Computed values

Formula & Symmetry & Theory & Theoretical band gap including spin-orbit coupling [eV] \\
\hline
AgInBi & F-43m & r2SCAN+rVV10 & 0.00 \\
orthorhombic In4 Pt1 Rh1 Sr2 & #38 & r2SCAN & 0.00 \\